Cl on O's site in AlVO4 [P-1] (site 2i at 0.48 0.38 0.29, in the growth that favours it most) was studied in r2SCAN with HSE06 band edges (remark: further charges may be stable), where its formation energy with Fermi level at valence band top (charge +1) equals -1.21 eV and its formation energy with Fermi level at valence band top (charge 0) equals 1.84 eV.